Calculated properties

Within rev-vdW-DF2, the reaction C2H2* → 2 CH* on Al-terminated θ-CuAl2(001) precovered with 5.5 N per nm² (slab area 1.46 × 10⁻¹⁴ cm² per cell) (remark: the barrier may be too high, as the path starts above the reactants' lowest state; the surface itself rearranges; the layer rearranges into a higher form than its reference, and a lower one may exist) is found to have a breaking C–C bond length in the transition state of 2.19 Å, a ν‡ (magnitude of the imaginary frequency, fixed slab) of 342 cm-1, a net adsorbate charge at the transition state from Bader analysis of -2.98 e and a ΔZPE‡ (forward) of -0.08 eV.
Within rev-vdW-DF2, the reaction CHCHCHCHC* → CHCHC* + C2H2* on Si/Ti-terminated C54-TiSi2(131) (axes a < b < c) (remark: the barrier may be too low, as DFT didn't follow the whole path) is found to have a breaking C–C bond length in the transition state of 2.30 Å, a ν‡ (magnitude of the imaginary frequency, fixed slab) of 246 cm-1, a net adsorbate charge at the transition state from Bader analysis of -3.91 e and a ΔZPE‡ (forward) of -0.11 eV.